Compound	Symmetry	System	Theory	Resistivity times mean free path, ρλ (along c) [10⁻¹⁶ Ω m²]
lanthanum germanide La3Ge	I4/mmm	-	r²SCAN	12.97
Ti-Mo compound Ti4Mo	R-3m	-	r²SCAN	14.29
Ni-Ag-Sn compound Ni2AgSn2	P3m1	-	r²SCAN	21.49
Ag-Al compound AgAl	I41/amd	-	PBEsol	9.129
CaZrPt2Al	I-4m2	-	r²SCAN	19.76
LaMgPtGe2	I-4m2	on the lattice of SrMgPtGe2	PBEsol	24.19
Ru-Rh-Ga compound RuRh2Ga3	P4/mmm	-	r²SCAN	17.46
SrAuZn2Ga	I4mm	-	r²SCAN	15.86
Al3Si2	R-3m	-	r²SCAN	5.854
LaNi2As2	P-3m1	-	r²SCAN	15.27
barium strontium copper arsenide BaSrCu2As2	P-3m1	at the lattice parameters of BaSrPt2As2	PBEsol	181.4
CaCd2GeSi	I4mm	-	r²SCAN	11.79